First-principles data

Task: estimate the DFT-r2SCAN result for cubic BP [F-43m] (tensile loading in the [100] direction, uniaxial stress state) (remark: past the first instability in r2SCAN).
Answer: smallest boron–phosphorus separation at maximum stress between atoms that were neighbours at zero strain 2.21 Å and length of the longest original B–P bond at the stress maximum 2.21 Å